DFT results

| Compound | Space group | Case | Theory | Remark | Mean electron effective mass [m_e] |
|---|---|---|---|---|---|
| Pb2TiSnO6 | No. 38 | [010]–[001] shear strain: +2.4% | PBEsol | doubtful: the cells may differ in a second way, such as a distortion that only some of them made, so their differences needn't come from the stated change | 0.37 |
| Na6AsPO8 | No. 195 | pressurized to 7.5 GPa | RPBE | - | 0.49 |
| Sn2NBr | - | sheet | r2SCAN | - | 0.29 |
| CdBe3F8 | C2/m | - | LDA | - | 0.62 |